Within MACE-MPA-0 (machine-learned potential), Rb2NbCl3F in No. 71 is found to have a softest optical mode frequency at q = 0 (negative if unstable) of 41.65 cm^-1.